La4GeBiTe2 [P2/m, no. 10], In at the Bi position, substituted fraction x = 1/4; HSE06; substitutional energy 1.96 eV
Cs3KS2 [P-4m2, no. 115], Se at the S position, substituted fraction x = 1/8; r²SCAN; substitutional energy -0.09 eV
InGa2Al3Sb6 [Pm, no. 6], Zn at the Ga position (site 1 of 2), substituted fraction x = 1/8; GGA-PBEsol (remark: doubtful); substitutional energy 0.36 eV
LiBa2ReN4 [P21/m], Tc substituting for Re, 1 in 4; r²SCAN+D3(BJ); substitutional energy 0.87 eV